compound  case  theory  remark  result
non-crystalline SiO₂ with 4.1 surface OH groups per square nanometer  tris(cyclopentadienyl)lanthanum adsorbed on a full inhibitor layer of (dimethylamino)trimethylsilane (bound by SiMe3(NMe2) + H* → SiC3H9* + C2H7N; 2.8 per nm²), less one molecule per cell,, in-plane cell area 1.45 nm², pressure of the gas 10 Pa  transition-state theory on rev-vdW-DF2//r²SCAN+rVV10  not checked against measurements; one patch of a glass that a learned potential made; the slab has a lower form; with estimated vibrations  log10 of the equilibrium fractional coverage by the intact molecule, ignoring reactions (250 °C) -6.5
bare (100) face of copper  RuO4 adsorbed, in-plane cell area 1.01 nm², pressure of the gas 10 Pa  transition-state theory on r²SCAN+rVV10  -  log10 of the equilibrium fractional coverage by the intact molecule, ignoring reactions (250 °C) 0.0
β-Si₃N₄(0001) with 6.0 OH/nm² and 6.0 NH/nm²  bis(ethylbenzene)molybdenum adsorbed, in-plane cell area 1.50 nm², pressure of the gas 10 Pa  transition-state theory on HSE06-D3(BJ)//r²SCAN+rVV10  not checked against measurements; the slab has a lower form  log10 of the equilibrium fractional coverage by the intact molecule, ignoring reactions (250 °C) -5.7
non-crystalline HfO₂ with 6.7 surface OH groups per square nanometer  tetrakis(dimethylamido)hafnium adsorbed on a full inhibitor layer of isopropanol (bound by iPrOH + OH* → C3H7O* + H2O; 5.0 per nm²), less one molecule per cell,, in-plane cell area 1.19 nm², pressure of the gas 10 Pa  transition-state theory on ωB97M-V//r²SCAN+rVV10  not checked against measurements; one patch of a glass that a learned potential made; with estimated vibrations  log10 of the equilibrium fractional coverage by the intact molecule, ignoring reactions (250 °C) -8.3
bare TiN(100)  H2 adsorbed on a full inhibitor layer of N,N-dimethylaniline (bound by PhNMe2 → C8H10N* + ½ H2; 2.2 per nm²), 1.78 nm² cell, gas at 10 Pa  transition-state theory on r²SCAN+rVV10  this method missed its lab check on layers' densities and losses  log10 of the equilibrium fractional coverage by the intact molecule, ignoring reactions (250 °C) -7.6
bare W(110)  HfCl4 adsorbed on a full inhibitor layer of octylphosphonic acid (bound by OctPO3H2 → PC8H18O3* + ½ H2; 5.4 per nm²), 1.48 nm² cell, gas at 10 Pa  transition-state theory on r²SCAN+rVV10  not checked against measurements; with estimated vibrations  log10 of the equilibrium fractional coverage by the intact molecule, ignoring reactions (250 °C) -8.9
hydroxylated monoclinic ZrO2(-111), with 4.5 bridging OH per nm², carrying the product of Mo(PhEt)2 → Mo(PhEt)* + PhEt  H2 adsorbed, 1.33 nm² cell, gas at 10 Pa  transition-state theory on rev-vdW-DF2//r²SCAN+rVV10  not checked against measurements; the precursor's own reaction is doubtful  log10 of the equilibrium fractional coverage by the intact molecule, ignoring reactions (250 °C) -7.6
bare Ru(0001)  HfI4 adsorbed on a full inhibitor layer of bis(dimethylamino)dimethylsilane (bound by SiMe2(NMe2)2 → SiC6H17N2* + ½ H2; 1.9 per nm²), less one molecule per cell,, 1.57 nm² cell, gas at 10 Pa  transition-state theory on rev-vdW-DF2//r²SCAN+rVV10  not checked against measurements; with estimated vibrations  log10 of the equilibrium fractional coverage by the intact molecule, ignoring reactions (250 °C) 0.0
bare Mo(110)  MoO2Cl2 adsorbed on a full inhibitor layer of hexanethiol (bound by HexSH → C6H13S* + ½ H2; 5.9 per nm²), less one molecule per cell,, 1.54 nm² cell, gas at 10 Pa  transition-state theory on rev-vdW-DF2//r²SCAN+rVV10  not checked against measurements; it binds more strongly between the inhibitors; the adsorbed precursor is ionized, so this holds only at about one per cell; the reference layer relaxed to a lower form; with estimated vibrations  log10 of the equilibrium fractional coverage by the intact molecule, ignoring reactions (400 °C) -8.0
Si(100)-(2×1), with one H on each dimer atom, carrying the product of Si-H* + MoCp2H2 → Si-MoH2(C5H5)* + CpH  H2 adsorbed, in-plane cell area 1.18 nm², pressure of the gas 10 Pa  transition-state theory on optB88-vdW//r²SCAN+rVV10  not checked against measurements; the precursor's own reaction is doubtful  log10 of the equilibrium fractional coverage by the intact molecule, ignoring reactions (250 °C) -6.2
non-crystalline Al₂O₃ with 7.2 surface OH groups per square nanometer  MoO2Cl2 adsorbed on a full inhibitor layer of (dimethylamino)dimethyl(3,3,3-trifluoropropyl)silane (bound by SiMe2(C2H4CF3)(NMe2) + H* → SiC5H10F3* + C2H7N; 1.8 per nm²), in-plane cell area 1.11 nm², pressure of the gas 10 Pa  transition-state theory on rev-vdW-DF2//r²SCAN+rVV10  not checked against measurements; one patch of a glass that a learned potential made; the slab has a lower form; with estimated vibrations  log10 of the equilibrium fractional coverage by the intact molecule, ignoring reactions (400 °C) -10.6
bare TiSi₂(001) in the C54 phase  (1-ethyl-1,4-cyclohexadiene)(ethylbenzene)ruthenium adsorbed, in-plane cell area 1.57 nm², pressure of the gas 10 Pa  transition-state theory on optB88-vdW//r²SCAN+rVV10  not checked against measurements; the adsorbed molecule has a nearly broken bond; the slab has a lower form  log10 of the equilibrium fractional coverage by the intact molecule, ignoring reactions (250 °C) 0.0